Simulation summary

Within r2SCAN meta-GGA, the (112̄0) surface of dichromium carbide (Cr₂C) (R3̄m) (6.9 Å film) is found to have a net magnetic moment of 0.46 μB per atom.
Substitutional tellurium on the bismuth site in iridium bismuth selenide (IrBiSe) (P2₁3) (1 in 8) was studied in DFT-LDA, where its calculated widest gap near the Fermi level equals 0.448 eV and its calculated gap between filled and empty levels equals 0.000 eV.